First-principles data

Ir2TiHfSi4 [Pm], external pressure of 4.5 GPa by r2SCAN meta-GGA → lattice constant a 4.665 Å, lattice constant b 3.836 Å, lattice constant c 6.416 Å, density 10.46 g/cm³, mean distance to the nearest neighbour 2.403 Å, shortest distance from Hf to its first shell of neighbours 2.447 Å
AlFe2Mo [I4/mmm], biaxially strained by -4.5% in the (001) plane by r2SCAN meta-GGA → volume 13 Å³ per atom
AgAu [R-3m] by GGA-PBEsol → density of states within about 0.2 eV of the Fermi level 0.293 states/eV per atom, mean Fermi velocity 13.07 10⁵ m/s
rock-salt YAs [Fm-3m] by GGA-PBE → density 5.502 g/cm³, mean distance to the nearest neighbour 2.913 Å, lattice constant a 5.826 Å, mean distance from the As site to its 6 nearest neighbours 2.913 Å; vs lab value: density 5.59 g/cm³ (cubic), a = 5.786 Å (NaCl type)